With LDA on rescaled PBEsol geometries, we obtain for the surface step with line direction [3-31] on the (110) plane of MoSi$_{2}$ (C11b structure, unreconstructed, monolayer-high step) (remark: the same calculation in r2SCAN+rVV10 missed its lab check) an isolated-ledge energy per unit length extrapolated from vicinal surfaces with 3.4–10.2 Å wide terraces of 145.6 meV/Å.